1. hexagonal LaMg2In3 (P6_3/mmc, no. 194): r2SCAN meta-GGA ρλ along the worst axis 21.2 ×10⁻¹⁶ Ω m²
2. tetragonal La5P4F (I4, no. 79): r²SCAN+rVV10 ρλ along the worst axis 29.3 ×10⁻¹⁶ Ω m²
3. Li5Sn2 (R-3m): r2SCAN meta-GGA ρλ along the worst axis 28.2 ×10⁻¹⁶ Ω m²
4. monoclinic TaNiAu (C2/m, no. 12): r2SCAN meta-GGA ρλ along the worst axis 25.4 ×10⁻¹⁶ Ω m²
5. monoclinic Rh2SnP (P2_1/c, no. 14): r2SCAN meta-GGA ρλ along the worst axis 146 ×10⁻¹⁶ Ω m²
6. tetragonal La2Ni3PdSi4 (P-4m2, no. 115): r2SCAN meta-GGA ρλ along the worst axis 24.7 ×10⁻¹⁶ Ω m²
7. orthorhombic Zr3InN (Pmmm, no. 47): r2SCAN meta-GGA ρλ along the worst axis 24.5 ×10⁻¹⁶ Ω m²
8. orthorhombic Fe3Co5 (Cmmm, no. 65): r2SCAN meta-GGA ρλ along the worst axis 8.15 ×10⁻¹⁶ Ω m², spin polarization P of the electric current 65 %
9. Sr6PdAg2 (P21/c): r2SCAN meta-GGA ρλ along the worst axis 48.3 ×10⁻¹⁶ Ω m²
10. orthorhombic MgVB3 (Cmcm, no. 63): r2SCAN meta-GGA ρλ along the worst axis 74.0 ×10⁻¹⁶ Ω m²
11. triclinic Zr6RhN (P-1, no. 2): r2SCAN meta-GGA ρλ along the worst axis 30.9 ×10⁻¹⁶ Ω m²
12. tetragonal CaRhAs2 (I4/mmm, no. 139): r2SCAN meta-GGA ρλ along the worst axis 104 ×10⁻¹⁶ Ω m²
13. orthorhombic Ti5TaRh6 (Immm, no. 71): r2SCAN meta-GGA ρλ along the worst axis 26.7 ×10⁻¹⁶ Ω m²
14. orthorhombic Mg2Ir3Al9 (Cmcm, no. 63): r2SCAN meta-GGA ρλ along the worst axis 28.2 ×10⁻¹⁶ Ω m²
15. tetragonal Cu5AgAu4 (P4/mmm, no. 123): r2SCAN meta-GGA ρλ along the worst axis 9.85 ×10⁻¹⁶ Ω m²
16. orthorhombic LaGe2 (lanthanum digermanide) (Cmmm, no. 65): r2SCAN meta-GGA ρλ along the worst axis 21.4 ×10⁻¹⁶ Ω m²